Within LAK ΔSCF on r2SCAN geometries, an O atom (neighbours Ga at 1.93 Å (which has 4 O), Ga at 1.94 Å (4 O), In at 2.33 Å (5 O), In at 2.41 Å (5 O); 2.8 Å from the defect) at an O vacancy (charge +2; the missing O was bonded to 3 Ga; nearest metals Ga at 1.7 Å, Ga at 2.3 Å, Ga at 2.3 Å, Ga at 3.4 Å and Ga at 3.6 Å) in amorphous oxide with a metal composition of In:Ga:Zn = 1:4:1 (remark: not checked against measurements; a learned potential made the glass; without the cell's charged background, about 0.2 eV higher per unit of positive charge) is found to have a XPS chemical shift ΔE_b of the O 1s level relative to its mean in the defect-free film of 0.71 eV.
An O atom (neighbours Zn at 1.93 Å (which has 4 O), Zn at 2.02 Å (4 O), Zn at 2.06 Å (4 O), In at 2.14 Å (5 O)) in amorphous In-Zn-O with In:Zn = 2:1 (melt-quench model no. 8, without defects) was studied in r2SCAN ΔSCF (remark: not checked against measurements; a learned potential made the glass), where its XPS chemical shift ΔE_b of the O 1s level relative to its mean in the defect-free film equals 0.45 eV.